First-principles data

Crystal & Method & Reaction enthalpy ΔH at T = 298 K [eV] \\
\hline
reaction MoOCl4(g) + 4 Zn(C2H5)2(g) → Mo(s) + 4 Zn(C2H5)Cl(g) + 7/2 C2H4(g) + CO(g) + 3 H2(g) & CCSD(T) with measured sublimation enthalpies & -0.76 \\